TaNbC2 in R-3m was studied in r2SCAN, where its formation energy from the elements equals -0.7 eV/atom.

RbBaCaTeO5F in P4/nmm was studied in r2SCAN, where its B0 equals 91 GPa.

The (102) surface plane of MgGa2SiAs4 in I-42m was studied in r2SCAN+rVV10, where its surface energy equals 0.8 J/m^2.

Within r2SCAN+U, chromium tantalate (CrTaO4) in Cmmm is found to have a formation energy from the elements of -2.9 eV/atom.

Within r2SCAN, TlBaBi2Nb3O12 in R32 is found to have a computed Eg^dir of 3.84 eV.

Within PBEsol, NaTi3Ru2IrAlBi in I-4m2 is found to have a total magnetic moment per atom of 0.0 μB/atom.

The (211) surface plane of cubic perovskite STO was studied in r2SCAN, where its surface energy equals 1.2 J/m^2.

Ba2Nd2Mg2H in I-4 was studied in r2SCAN+rVV10, where its cell volume per atom equals 34 Å³ per atom.

Sc2Hf5Nb3C10 in R-3m was studied in r2SCAN, where its formation energy from the elements equals -0.9 eV/atom.

Within r2SCAN, the (11-24) surface plane of LiNiGe in P63/mmc (non-spin-polarized) is found to have a surface energy of 0.8 J/m^2.

AgNiVO4 in P4122 was studied in r2SCAN, where its Wulff-shape surface energy Σγ_hkl A_hkl/ΣA_hkl equals 0.74 J/m^2, its ECS flatness equals 1, its elongation of the Wulff polyhedron equals 1.11 and its 5 nm particle formation energy equals -1.572 eV/atom.

The (010) surface plane of Zr24GeO47 in P1 was studied in r2SCAN (remark: may be polar), where its surface energy equals 1.4 J/m^2.

Ti5V4C6 in C2/m was studied in r2SCAN, where its crystallographic density Dx equals 5.15 g/cm³, its ΔE vs. competing phases equals 34 meV atom⁻¹, its E_coh equals 6.63 eV/atom and its total DOS at the Fermi energy equals 0.39 per eV per atom.

Within rev-vdW-DF2, Bi2AsS2 in C2/m is found to have a total magnetic moment per atom of 0.0 μB/atom.

Within r2SCAN, HfNi4Cu in P63mc is found to have a B0 of 198 GPa.

Sm4(HO2)(SeO4)4(OH)3 in P1 was studied in r2SCAN+rVV10, where its B0 equals 51 GPa.

Within r2SCAN+rVV10, Mg4GeBiI in P-3m1 is found to have a formation energy from the elements of -0.5 eV/atom.

Mo2Au2CO2 in P-3m1 was studied in r2SCAN, where its total magnetic moment per atom equals 0.0 μB/atom.

Within r2SCAN+rVV10, the (110) surface plane of GeSi2C3 in Cmc21 is found to have a surface energy of 2.9 J/m^2.

Na2Be5O6 in P-4m2 was studied in DD-RSH-CAM, where its computed DD-RSH-CAM minimum direct gap minus fundamental gap equals 0.00 eV.

Th3AsSe2 in Immm was studied in r2SCAN, where its computed band-gap energy equals 0.0 eV.

Within PBEsol, Nb2SiB2 in Pmmn is found to have a shear modulus of 194 GPa and a Young's modulus of 462 GPa.

CdI2-type platinum dioxide was studied in optB86b-vdW, where its cell volume per atom equals 12 Å³ per atom.

Within r2SCAN+rVV10, beta-vanadium(V) oxide is found to have a B0 of 65 GPa. In experiments on V2O5 (Pmmn), the bulk modulus is 50 GPa.